Calculated properties

(211)-oriented beta-Mn-type Pd₃Ag₂S surface by r²SCAN (remark: on (211), nearest to Pd) => dissociation barrier of adsorbed H₂ (r2SCAN) 0.19 eV, r2SCAN TS energy for H₂ dissociation relative to the gas-phase molecule and clean surface -0.47 eV, DFT-r2SCAN energy of side-by-side H₂ dissociation products -0.94 eV
(110)-oriented CsCl-type RhAl surface by r²SCAN (remark: on (110), nearest to Rh) => dissociation barrier of adsorbed H₂ (r2SCAN) 0.01 eV, r2SCAN TS energy for H₂ dissociation relative to the gas-phase molecule and clean surface -0.56 eV, DFT-r2SCAN energy of side-by-side H₂ dissociation products -0.93 eV